1. α-cristobalite SiO2(101) with 4.9 Q³ silanols per nm², reaction OH* + BuSH → SBu* + H2O (BuSH = butanethiol), in-plane cell area 1.63 nm², pressure of the gas 10 Pa: transition-state theory on ωB97M-V//r2SCAN+rVV10 (remark: r2SCAN+rVV10 missed its lab check on sticking probabilities) log10 of net reaction events per site per second at 150 °C, disregarding competing reactions -13.7, log10 of net reaction events per site per second at 250 °C, disregarding competing reactions -11.4, log10 of net reaction events per site per second at 350 °C, disregarding competing reactions -9.8, log10 of net reaction events per site per second at 450 °C, disregarding competing reactions -8.7
2. bare ruthenium(0001), reaction RuCpEt(CO)2 → Ru(C5H5)Et(CO)* + CO* (RuCpEt(CO)2 = dicarbonyl(cyclopentadienyl)(ethyl)ruthenium), in-plane cell area 1.01 nm², pressure of the gas 10 Pa: transition-state theory on optB88-vdW//r2SCAN+rVV10 (remark: r2SCAN+rVV10 missed its lab check on sticking probabilities) log10 of net reaction events per site per second at 150 °C, disregarding competing reactions 4.2, log10 of net reaction events per site per second at 250 °C, disregarding competing reactions 4.2, log10 of net reaction events per site per second at 350 °C, disregarding competing reactions 4.1, log10 of net reaction events per site per second at 450 °C, disregarding competing reactions 4.1
3. a-Si3N4 surface bearing 4.3 NH2 groups and 4.3 NH groups per nm², reaction NH2* + HexSH → C6H13S* + NH3 (HexSH = hexanethiol), in-plane cell area 1.16 nm², pressure of the gas 10 Pa: transition-state theory on ωB97M-V//r2SCAN+rVV10 (remark: r2SCAN+rVV10 missed its lab check on sticking probabilities; a higher saddle may lie on the way; its edge-sharing tetrahedra may be unusually reactive; one patch of a glass that a learned potential made; the slab has a lower form) log10 of net reaction events per site per second at 150 °C, disregarding competing reactions -5.2, log10 of net reaction events per site per second at 250 °C, disregarding competing reactions -4.6, log10 of net reaction events per site per second at 350 °C, disregarding competing reactions -4.2, log10 of net reaction events per site per second at 450 °C, disregarding competing reactions -3.9